DFT results

With PBEsol + spin-orbit coupling + Landauer transport, we obtain for the (30-31)[1-210] symmetric tilt grain boundary of hcp Re (remark: the same calculation in r2SCAN missed its lab check; may depend on the cell's size) a resistance-area product of 1.18 fΩ m², an average probability of electron reflection of 52.9 % and a Landauer conductance per unit area of 0.4504 ×10¹⁵ S/m².
With PBEsol + Landauer transport, we obtain for the Σ29 (520)[001] symmetric tilt grain boundary in rock-salt TiN (remark: the same calculation in r2SCAN missed its lab check on pure metals' clean boundaries) a resistance-area product of 1.48 fΩ m², an average probability of electron reflection of 64.0 % and a Landauer conductance per unit area of 0.4326 ×10¹⁵ S/m².
Calculations on the L1_2 Al3Sc(111)/Cl/L1_2 Al3Sc(111) junction with 8.1 Cl atoms/nm² (stack order from bottom to top, close-packed directions parallel, twin-related electrodes) with r²SCAN + Landauer transport (remark: this method missed its lab check on sharp joins of pure metals; an idealized interface; a lower structure may exist) yield a resistance-area product of 17.8 fΩ m², an average probability of electron reflection of 90.6 % and a Landauer conductance per unit area of 0.05088 ×10¹⁵ S/m².
Calculations on the fcc Ir(111)/bcc W(110)/fcc Ir(111) sandwich with 7 atomic layers of W (stacking sequence from the bottom, 15:14:15 surface-cell match, coherency strain at most 1.8%, relative azimuthal rotation of close-packed rows between neighbours 11° then 11°, twin relationship between the leads) with LAK + Landauer transport (remark: the same calculation in r2SCAN missed its lab check on sharp joins of pure metals; an idealized interface) yield a resistance-area product of 2.70 fΩ m², an average probability of electron reflection of 83.3 % and a Landauer conductance per unit area of 0.3084 ×10¹⁵ S/m².
Calculations on TiSi2 (C54) (120) twin boundary (a-axis shortest, c-axis longest) with LAK + Landauer transport (remark: the same calculation in r2SCAN missed its lab check on pure metals' clean boundaries; a lower structure may exist) yield a resistance-area product of 1.98 fΩ m², an average probability of electron reflection of 55.9 % and a Landauer conductance per unit area of 0.2818 ×10¹⁵ S/m².
Calculations on the Σ75 (7-51)[11-2] symmetric tilt grain boundary in fluorite NiSi2 with LAK + Landauer transport (remark: the same calculation in r2SCAN missed its lab check on pure metals' clean boundaries; a lower structure may exist; may depend on the cell's size) yield a resistance-area product of 3.69 fΩ m², an average probability of electron reflection of 65.9 % and a Landauer conductance per unit area of 0.1787 ×10¹⁵ S/m².
Calculations on the bcc Ta(110)–hcp Ru(0001) contact (mean of 3 small samples, listed from the bottom up, matched at 9:11 surface cells, strained by up to 0.1%, each crystal's close-packed rows turned from the last one's by 5°, with about 25% of the atoms exchanged at random between the two interfacial planes) with r²SCAN + Landauer transport (remark: this method missed its lab check on sharp joins of pure metals; the mixing is imposed, and needn't be stable) yield a resistance-area product of 0.797 fΩ m².
Calculations on the Σ55 (9-52)[11-2] symmetric tilt grain boundary in fcc Cu with r²SCAN + Landauer transport (remark: this method missed its lab check) yield a resistance-area product of 0.110 fΩ m², an average probability of electron reflection of 11.2 % and a Landauer conductance per unit area of 1.021 ×10¹⁵ S/m².
Calculations on the bcc Nb(110) / bcc W(110) junction (listed from the bottom up, strained by up to 2.1%, close-packed rows parallel) with PBEsol + Landauer transport (remark: the same calculation in r2SCAN missed its lab check; an idealized interface) yield a resistance-area product of 1.24 fΩ m², a mean reflection coefficient for electrons arriving from the bottom Nb layer of 73.7 %, a mean electron reflection probability for incidence from the upper W of 44.5 % and a Landauer conductance per unit area of 0.4783 ×10¹⁵ S/m².
Calculations on the Σ3 (112)[1-10] symmetric tilt grain boundary in CsCl-type RhAl with PBEsol + Landauer transport (remark: the same calculation in r2SCAN missed its lab check on pure metals' clean boundaries) yield a resistance-area product of 1.86 fΩ m², an average probability of electron reflection of 44.7 % and a Landauer conductance per unit area of 0.2410 ×10¹⁵ S/m².
Calculations on a 52.2°-misoriented bicrystal of CsCl-type NiAl with Ni replaced by Al at the asymmetric Σ75 (3 -4 0)/(2 -11 10) interface (1.63 antisites per square nanometer, most stable of the structures examined) with PBEsol + Landauer transport (remark: the same calculation in r2SCAN missed its lab check on pure metals' clean boundaries; a lower structure may exist; may not be converged) yield a resistance-area product of 0.683 fΩ m², a 1 − T̄ for electrons incident from the (3 -4 0) grain (T̄ = mean transmission probability) of 41.2 %, a 1 − T̄ for electrons incident from the (2 -11 10) grain (T̄ = mean transmission probability) of 41.6 % and a Landauer conductance per unit area of 0.6059 ×10¹⁵ S/m².
With r²SCAN + Landauer transport, we obtain for the C40 TaSi2(0001) / 7 atomic planes of Ta-terminated rock-salt TaN(111) / C40 TaSi2(0001) junction (bottom-up layer order, 3:7:3 surface meshes in the common cell, largest strain 0.4%, in-plane misorientation of close-packed rows 17° between layers 1 and 2 and 17° between layers 2 and 3) (remark: this method missed its lab check on sharp joins of pure metals; an idealized interface) a resistance-area product of 4.82 fΩ m², an average probability of electron reflection of 62.1 % and a Landauer conductance per unit area of 0.1289 ×10¹⁵ S/m².
With PBEsol + Landauer transport, we obtain for the Σ9 (221)[1-10] symmetric tilt grain boundary in bcc Ta (remark: the same calculation in r2SCAN missed its lab check) a resistance-area product of 0.974 fΩ m², an average probability of electron reflection of 63.3 % and a Landauer conductance per unit area of 0.6491 ×10¹⁵ S/m².
Calculations on the hcp Ru(0001)/7 F atoms per nm²/hcp Ru(0001) junction (written bottom/top, parallel close-packed rows) with r²SCAN + Landauer transport (remark: this method missed its lab check on sharp joins of pure metals; an idealized interface) yield a resistance-area product of 0.653 fΩ m², an average probability of electron reflection of 52.6 % and a Landauer conductance per unit area of 0.8049 ×10¹⁵ S/m².
With r²SCAN + Landauer transport, we obtain for the W2N (fcc metal with ordered N in half of its octahedral holes)(001) / fcc Ir(111) junction (bottom layer named first, 5:15 surface-cell coincidence, residual strain ≤ 2.1%, close-packed rows at 4° to those of the preceding crystal) (remark: this method missed its lab check on sharp joins of pure metals; an idealized interface; may not be converged; it has moments that may be an artifact; a lower structure may exist) a resistance-area product of 2.33 fΩ m², an average electron backscattering probability at the interface for incidence from the lower W2N of 57.0 %, a mean electron reflection probability for incidence from the upper Ir of 84.3 % and a Landauer conductance per unit area of 0.3035 ×10¹⁵ S/m².
Calculations on the Al-rich antiphase boundary on (1 0 1) with displacement vector 1/2[1 -1 0] in L12 Al3Li with r²SCAN + Landauer transport (remark: this method missed its lab check on pure metals' clean boundaries) yield a resistance-area product of 0.321 fΩ m², an average probability of electron reflection of 22.9 % and a Landauer conductance per unit area of 0.7127 ×10¹⁵ S/m².
Calculations on the bcc Mo(110) / L12 Al3Zr(111) junction (listed bottom to top, 12:3 surface-cell match, strain ≤ 2.9%, close-packed rows parallel) with r²SCAN + Landauer transport (remark: this method missed its lab check on sharp joins of pure metals; an idealized interface) yield a resistance-area product of 1.65 fΩ m², a mean reflection coefficient for electrons arriving from the bottom Mo layer of 67.7 %, an average electron reflection probability on incidence from the upper Al3Zr of 52.5 % and a Landauer conductance per unit area of 0.3637 ×10¹⁵ S/m².
With r²SCAN + Landauer transport, we obtain for the asymmetric 73° grain boundary (-1 0 4)/(2 0 1) in D022 Al3Ti (remark: this method missed its lab check on pure metals' clean boundaries; a form of nearly equal energy has another resistance) a resistance-area product of 2.13 fΩ m², a 1 − T̄ for electrons incident from the (-1 0 4) grain (T̄ = mean transmission probability) of 51.6 %, a 1 − T̄ for electrons incident from the (2 0 1) grain (T̄ = mean transmission probability) of 54.7 % and a Landauer conductance per unit area of 0.2496 ×10¹⁵ S/m².
With PBEsol + Landauer transport, we obtain for the fcc Ir(111)/Ir(111) interface with 6.9 × 10¹⁴ B atoms/cm² between the two sides (stack order from bottom to top, close-packed directions parallel, twin-related electrodes) (remark: the same calculation in r2SCAN missed its lab check on sharp joins of pure metals; an idealized interface) a resistance-area product of 0.699 fΩ m², an average probability of electron reflection of 57.0 % and a Landauer conductance per unit area of 0.8151 ×10¹⁵ S/m².
With PBEsol + Landauer transport, we obtain for the Σ3 (55-1)/(117) [1-10] asymmetric tilt grain boundary in silver, fcc phase (remark: the same calculation in r2SCAN missed its lab check; a lower structure may exist) a resistance-area product of 0.113 fΩ m², a 1 − T̄ for electrons incident from the (55-1) grain (T̄ = mean transmission probability) of 11.0 %, a 1 − T̄ for electrons incident from the (117) grain (T̄ = mean transmission probability) of 7.20 % and a Landauer conductance per unit area of 0.8006 ×10¹⁵ S/m².
Calculations on the Σ49 (9-14)[11-2] symmetric tilt grain boundary in bcc W with LAK + Landauer transport (remark: the same calculation in r2SCAN missed its lab check) yield a resistance-area product of 1.81 fΩ m², an average probability of electron reflection of 57.7 % and a Landauer conductance per unit area of 0.3183 ×10¹⁵ S/m².
With PBEsol + Landauer transport, we obtain for the bcc Mo(110)/S/bcc Mo(110) junction with 7.1 S atoms per nm² (written bottom/top, parallel close-packed rows) (remark: the same calculation in r2SCAN missed its lab check on sharp joins of pure metals; an idealized interface) a resistance-area product of 0.874 fΩ m², an average probability of electron reflection of 51.1 % and a Landauer conductance per unit area of 0.5843 ×10¹⁵ S/m².
With r²SCAN + Landauer transport, we obtain for fcc silver(111) / fcc iridium(111) (bottom layer named first, 12:13 surface-cell coincidence, residual strain ≤ 1.3%, close-packed rows at 16° to those of the preceding crystal) (remark: this method missed its lab check; an idealized interface) a resistance-area product of 0.712 fΩ m², a mean reflection coefficient for electrons arriving from the bottom Ag layer of 25.7 %, a mean electron reflection probability for incidence from the upper Ir of 65.4 % and a Landauer conductance per unit area of 0.6395 ×10¹⁵ S/m².
With LAK + Landauer transport, we obtain for the Mo2N (fcc metal with ordered N in half of its octahedral holes)(001) / bcc Mo(110) junction (bottom layer named first, 3:8 surface-cell coincidence, residual strain ≤ 2.4%, close-packed rows at 8° to those of the preceding crystal) (remark: the same calculation in r2SCAN missed its lab check on sharp joins of pure metals; an idealized interface; may not be converged) a resistance-area product of 1.75 fΩ m², an average electron backscattering probability at the interface for incidence from the lower Mo2N of 55.8 %, a mean electron reflection probability for incidence from the upper Mo of 68.5 % and a Landauer conductance per unit area of 0.3557 ×10¹⁵ S/m².
Calculations on the D022 Al3Nb(112) / 7 atomic planes of Ta-terminated rock-salt TaN(111) / D022 Al3Nb(112) junction (films in order from the bottom, supercell of 3/10/3 surface cells, strained ≤ 1.4% to match, close-packed rows of each film at 28° then 28° to those of the film below, no misorientation between the two leads) with PBEsol + Landauer transport (remark: the same calculation in r2SCAN missed its lab check on sharp joins of pure metals; an idealized interface; sensitive to the cell, as the crystal has few channels; a lower structure may exist) yield a resistance-area product of 17.0 fΩ m², an average probability of electron reflection of 64.5 % and a Landauer conductance per unit area of 0.03804 ×10¹⁵ S/m².
With PBEsol + Landauer transport, we obtain for the (323) twin in C11b-type MoSi2 (remark: the same calculation in r2SCAN missed its lab check on pure metals' clean boundaries; sensitive to the cell, as the crystal has few channels) a resistance-area product of 16.4 fΩ m², an average probability of electron reflection of 69.0 % and a Landauer conductance per unit area of 0.04207 ×10¹⁵ S/m².
With PBEsol + spin-orbit coupling + Landauer transport, we obtain for the hcp Ru(0001) / IrAl(110) (CsCl type) junction (listed bottom to top, 10:5 surface-cell match, strain ≤ 2.4%, close-packed rows parallel) (remark: the same calculation in r2SCAN missed its lab check on sharp joins of pure metals; an idealized interface) a resistance-area product of 6.66 fΩ m², a mean reflection coefficient for electrons arriving from the bottom Ru layer of 92.9 %, an average electron reflection probability on incidence from the upper IrAl of 62.7 % and a Landauer conductance per unit area of 0.1169 ×10¹⁵ S/m².
With PBEsol + Landauer transport, we obtain for the Σ5 (001) twist grain boundary in fcc Au (remark: the same calculation in r2SCAN missed its lab check) a resistance-area product of 0.267 fΩ m², an average probability of electron reflection of 18.7 % and a Landauer conductance per unit area of 0.7025 ×10¹⁵ S/m².
Calculations on the (31-41) twin boundary in WC-type WC with PBEsol + Landauer transport (remark: the same calculation in r2SCAN missed its lab check on pure metals' clean boundaries) yield a resistance-area product of 6.89 fΩ m², an average probability of electron reflection of 67.7 % and a Landauer conductance per unit area of 0.09815 ×10¹⁵ S/m².
Calculations on fcc rhodium(111) / fcc iridium(111) (the lowest in energy of 3 small samples, listed from the bottom up, strained by up to 0.6%, close-packed rows parallel, with about 25% of the atoms exchanged at random between the two interfacial planes) with PBEsol + Landauer transport (remark: the same calculation in r2SCAN missed its lab check on sharp joins of pure metals; the mixing is imposed, and needn't be stable) yield a resistance-area product of 0.0639 fΩ m², a mean reflection coefficient for electrons arriving from the bottom Rh layer of 16.8 %, a mean electron reflection probability for incidence from the upper Ir of 6.31 % and a Landauer conductance per unit area of 1.807 ×10¹⁵ S/m².
With r²SCAN + Landauer transport, we obtain for the (11-25) twin boundary in WC-type MoP (remark: this method missed its lab check on pure metals' clean boundaries; may not be converged) a resistance-area product of 1.84 fΩ m², an average probability of electron reflection of 57.2 % and a Landauer conductance per unit area of 0.3114 ×10¹⁵ S/m².
Calculations on the hcp Ru(0001)/NaCl-type TaC(001)/hcp Ru(0001) double interface enclosing 4 atomic planes of TaC (bottom-up layer order, 5:3:5 surface meshes in the common cell, largest strain 2.5%, in-plane misorientation of close-packed rows 14° between layers 1 and 2 and 14° between layers 2 and 3) with LAK + Landauer transport (remark: the same calculation in r2SCAN missed its lab check on sharp joins of pure metals; an idealized interface; a lower structure may exist) yield a resistance-area product of 1.69 fΩ m², an average probability of electron reflection of 74.5 % and a Landauer conductance per unit area of 0.4406 ×10¹⁵ S/m².